Computed values

indium gallium oxide (amorphous, 1 In per 2 Ga), Ga atom (bonded to 5 O at 1.84 to 2.02 Å), defect-free, quenched sample 5 by r2SCAN (remark: such values missed their lab check; a learned potential made the glass) → quadrupole coupling C_Q of ⁷¹Ga -9.2 MHz, field-gradient asymmetry η 0.89
Si2N2O, recoiling Si atom, sinoite structure, axes c < b < a, bonded to 3 N and 1 O, 200-atom cell at 0 K, kicked about 3° off [-100], 15° from pointing at a bonded neighbour, on a line that passes 0.2 Å from the Si atom 3.1 Å ahead, one trajectory after a recoil of 27.1 eV by r2SCAN molecular dynamics → kinetic energy of the struck atom (at 3.3 fs) 19.71 eV, kinetic energy of the struck atom (at 4.98 fs) 10.67 eV, kinetic energy of the struck atom (at 7.77 fs) 3.61 eV, kinetic energy of the struck atom (at 11.31 fs) 2.15 eV, kinetic energy of the struck atom (at 16.22 fs) 1.30 eV, kinetic energy of the struck atom (at 24.4 fs) 0.64 eV
the gas-phase dissociative electron attachment e⁻ + MgH(NiPr2) → Mg(NiPr2) + H⁻ by PBE0-D3(BJ)//ωB97X-D3(BJ) (remark: not checked against measurements) → thermochemical threshold energy at 0 K 2.26 eV
the aqueous equilibrium [La(C4H4O6)(H2O)7]⁺ ⇌ [La(C4H3O6)(H2O)6] + H2O + H⁺, ligand, in any protonation state: L-tartrate by r2SCAN-D4/SMD//B3LYP-D4 with 12 explicit outer waters (remark: the same calculation in ωB97M-V/SMD missed its lab check; the method's mean absolute error on like measurements is 2.6 log units) → pKa at 25 °C 5.0
Zn in place of one Sc atom 2.6 Å below the Sc-terminated ScSi(010) surface, axes c < a < b by BEEF-vdW on rescaled rev-vdW-DF2 geometries (remark: the same calculation in rev-vdW-DF2 missed its lab check on pure metals) → substitution energy (Zn taken from solid Zn, Sc returned to solid Sc) 2.62 eV, segregation energy (from the like site 4.8 Å deep, negative if this site is favored) 0.01 eV
interstitial H near the interface of HfO2 on GaN(0001), 1.1 Å into the amorphous HfO2 from interface 1, the Ga face, (0001), of GaN against HfO2, bonded to 1 O at charge +1, bonded to 1 Ga + 1 Hf at charge -1 by HSE06 (remark: one site in one model; the H stays a proton, with its electrons on the stack's own atoms; its depth differs with its charge; this method missed its lab check) → effective correlation energy U (charge 0) -3.70 eV
antiparallel bilayer of H-WTe2 on HfS2 sliding from AbC AcA to AbC BaB stacking, sites lettered from the bottom, anions in capitals, strained to a common lattice by r2SCAN+rVV10 (remark: not checked against measurements) → lattice constant 3.582 Å, biaxial strain of the HfS2 layer -1.23 %, biaxial strain of the H-WTe2 layer 1.18 %
ordered In0.25Al0.75P (P-43m), Sr incorporated on the Al sublattice (SrAl), an ordered alloy, in the growth that favours it most, with chemical potentials relative to the elements of -2.39 eV for Sr and -1.25 eV for Al by r2SCAN with HSE06 band edges (remark: not converged with the cell's size; the defect may not keep this charge in a larger cell; not checked against measurements) → formation energy with Fermi level at valence band top (charge +1) 3.06 eV
silicon-germanium bond oxidation by an aqueous etchant of H2O2 plus HF in the Si(GeH3)2(OH)-GeH3 cluster used to model SiGe, 3 further explicit waters, etchant at 1 mol/L, its parts already together, multistep oxidation by ωB97M-V/SMD//B3LYP-D4 (remark: this method missed its lab check; a structure keeps a stray imaginary mode) → Gibbs energy of the second transition state relative to the separated reactants (Ge-O forms, Si-Ge breaks, O-O breaks and 4 H transfers, 25 °C) 93.1 kJ/mol
one He atom on free-standing monolayer 1H-MoS2 with O in place of one S of the upper face, in its physisorption well on the upper side by HSE06-D3(BJ) on r2SCAN+rVV10 geometries → calculated gap between the filled and empty levels at Γ (in a periodic sheet of 81 atoms) 2.12 eV
[FeCl3(OH)(H2O)]⁻ anion in water, trigonal bipyramidal, sextet by ωB97M-V/SMD//B3LYP-D4 with no outer waters → HOMO energy -9.872 eV, LUMO energy (may be a diffuse state) -0.932 eV, continuum solvation energy -230.9 kJ/mol, dipole moment (about the center of mass) 4.78 D
homogeneous gas-phase protolytic reaction between SiH2Cl2 and PH3 producing PH2SiH2Cl and HCl by transition-state theory with Eckart tunneling on r2SCAN-D4//ωB97X-D3(BJ) (remark: the same calculation in ωB97M-V missed its lab check on rates) → log10 of the rate constant in cm³ molecule⁻¹ s⁻¹ (100 °C, high-pressure limit) -31.0, log10 of the rate constant in cm³ molecule⁻¹ s⁻¹ (200 °C, high-pressure limit) -27.2, log10 of the rate constant in cm³ molecule⁻¹ s⁻¹ (300 °C, high-pressure limit) -24.6, log10 of the rate constant in cm³ molecule⁻¹ s⁻¹ (400 °C, high-pressure limit) -22.8
adsorbed BH2OC(CH3)(CHC(CH3)(O)) on Rh(100) by optB88-vdW//rev-vdW-DF2 (remark: the same calculation in rev-vdW-DF2 missed its lab check on binding energies; a lower, chelated state may have been missed; some starts fell apart, so it may be short-lived) → harmonic free energy of adsorption at 10 Pa (200 °C) -0.76 eV, harmonic free energy of adsorption at 10 Pa (300 °C) -0.46 eV, harmonic free energy of adsorption at 10 Pa (400 °C) -0.17 eV
reaction intermediate of TaH2Br3 + AlH3 → TaH3Br2 + AlH2Br (ligand exchange, gas phase), singlet, with both the old and the new bonds by ωB97X-D3(BJ) → entropy at 298 K and 1 bar relative to the separated reactants -143.5 J/(mol K), Ta-Al distance (additional bond between the two reactants) 2.96 Å, Ta-Al Mayer bond order (additional bond between the two reactants) 0.30, total Hirshfeld charge on the first reactant's atoms 0.08 e
Ag substituting for Ru at the Σ3 (111)[1-10] symmetric tilt grain boundary in CsCl-type RuAl, 3.24 solute atoms per nm² by r2SCAN + Landauer transport (remark: this method missed its lab check on pure metals' clean boundaries; the solute hardly binds there; the solute's site lies off the boundary plane; may not be converged) → specific resistance added to the clean boundary's 0.17 fΩ m², specific resistance 1.67 fΩ m², mean electron reflection probability 69.9 %, Landauer conductance per area 0.4178 ×10¹⁵ S/m²
formation of neutral [Pd(C5H7O2)(OH)(H2O)] and H⁺ from the [Pd(C5H7O2)(H2O)2]⁺ cation in water, ligand, in any protonation state: acetylacetonate by r2SCAN-D4/SMD//B3LYP-D4 with no outer waters and a literature proton hydration energy (remark: the same calculation in ωB97M-V/SMD missed its lab check; the method's mean absolute error on like measurements is 4.0 log units; a structure keeps a stray imaginary mode) → pKa at 25 °C 4.3
bare Co(0001) slab, C atom (bonded to 2 O and C) of intact adsorbed tBuCOOH, coverage 1.19 per nm² by r2SCAN on r2SCAN+rVV10 geometries → Bader charge of C (ground state) 1.52 e, Bader charge of C (with the core hole, counting its charge) 0.33 e, local spin moment of C (ground state) -0.02 μB, local spin moment of C (with the core hole) 0.34 μB, adsorbate's gain of Bader electrons with the core hole (which overstates the charge transfer) 1.03
cubic BAs, W incorporated on the B sublattice (WB), charge -1, W relaxed off the site, like an interstitial beside a vacancy by r2SCAN + T-matrix (remark: not checked against measurements; rough, as its electronic state depends on the k-points) → lowest resonant phonon-scattering frequency (sharp or broad, from the scattering phase shifts) 2.2 THz
rutile SnO2 (P42/mnm), Ag on Sn's site, charge -1, spin 1, about D2h symmetry, nucleus: O with 3 Sn at 2.04 to 2.08 Å, 4.69 Å from the atom with the most spin, mean of 2 alike by HSE06 → principal ¹⁷O hyperfine value (smallest in size) -4.07 MHz, principal ¹⁷O hyperfine value (middle in size) -4.09 MHz, principal ¹⁷O hyperfine value (largest in size) -8.27 MHz, core-polarization part of the isotropic ¹⁷O hyperfine coupling 0.99 MHz
a-In–Ga–Zn–O with cation ratio In:Ga:Zn = 1:3:6, O atom (of a hydroxyl; neighbours Zn at 1.99 Å (which has 4 O), Zn at 2.01 Å (4 O), Zn at 2.04 Å (4 O); H at 0.971 Å; 0.97 Å from the defect) at interstitial H (charge +1; as a hydroxyl; nearest metals Zn at 2.5 Å, Zn at 2.5 Å, Zn at 2.6 Å, Ga at 3.1 Å and In at 3.6 Å) by r2SCAN (remark: such values missed their lab check; a learned potential made the glass; includes a lasting rearrangement of the glass) → quadrupole coupling C_Q of ¹⁷O -6.46 MHz, field-gradient asymmetry η 0.32
reaction CoCl2* → CoCl* + Cl* on Co/Si-terminated CoSi(100) precovered with 8.5 Cl per nm², 1.17 nm² cell by optB88-vdW//rev-vdW-DF2 (remark: the same calculation in rev-vdW-DF2 missed its lab check on clean surfaces' barriers; the barrier may be too high, as the path starts above the reactants' lowest state; the surface itself rearranges; the layer rearranges into a higher form than its reference, and a lower one may exist; any barrier to entering the layer is left out; only an estimate, as no saddle converged) → energy of the transition state relative to the gas-phase reactant 0.31 eV
polar orthorhombic (Pca21) HfO2 with Ca on 6.25% of the cation sites and Ta on 12.5% of the cation sites, stress-free, one quasi-random Hf26Ta4Ca2O64 cell, single domain, axis 1 the long one and 3 along the polarization as counted from fluorite by r2SCAN+rVV10 (remark: the atoms moved further after the cell was relaxed, which leaves some stress) → clamped-ion piezoelectric constant e33 0.61 C/m², internal-strain part of the piezoelectric constant e33 -2.17 C/m², clamped-ion elastic constant C33 450 GPa
GaN/Si3N4 heterostructure formed on the polar surfaces of GaN, N atom (bonded to 2 Si at 1.65 to 1.66 Å with an angle of 142°; 3.3 Å from the defect's centre; 2.1 Å into the amorphous Si3N4 from the interface at the N face (000-1) of GaN) at an N vacancy (charge +1; 5.3 Å into the amorphous Si3N4 from the interface at the N face (000-1) of GaN) in a stack by r2SCAN ΔSCF on HSE06 geometries (remark: atoms' shifts narrowly missed their lab check; one small model of the interface; includes a wider rearrangement of the stack; atoms move off their sites; a bond of the stack has broken) → core-level N 1s binding-energy shift (relative to the same atom without the defect) -2.08 eV
P-for-Si substitution at the commensurate interface of tetragonal MoSi2(110) with two-layer graphene, one solute atom per 0.71 nm², matched at 4:13 surface cells, rotated by 13.9°, graphene strained by 2.1% and 1.8% by rev-vdW-DF2 (remark: the same calculation in r2SCAN missed its lab check; an idealized interface, with no sites tried inside the graphene) → Rice-Wang change in the work of separation per solute atom (negative if embrittling) (solute on the MoSi2 fracture surface) 0.01 eV